Crystal	System	Functional	Isotropic part of the nitrogen-14 hyperfine tensor [MHz]	¹⁴N dipolar HFCC A_dip (A∥ = A_iso + 2A_dip) [MHz]	¹⁴N quadrupole coupling constant e²qQ/h [MHz]	Asymmetry parameter of the electric-field-gradient (EFG) tensor	∫(ρ↑ − ρ↓) dV over the atom's Voronoi cell [electrons]	Integrated s spin density inside the atomic PAW sphere [electrons]
w-aluminum nitride	Al-site Cr, charge +1, spin 1, about C3v symmetry, nucleus: N with 1 Cr at 1.86 Å and 3 Al at 1.93 to 1.94 Å, 1.86 Å from the atom with the most spin, mean of 3 alike	HSE06	-4.00	-1.20	0.72	0.35	-0.018	-0.003